Computed values

Formula  Symmetry  Theory  Volume [Å^3/atom]
monoclinic Cr2VS4  C2/m, #12  DFT (r2SCAN)  16.9
monoclinic TlLu6Sc5O18  Pc, #7  hybrid DFT (HSE06)  12.2
tetragonal MnTh3Sb2N3  P4/nmm, #129  DFT (r2SCAN)  22.1
Sc13Fe2Sb3  P-6  DFT (PBE)  22.1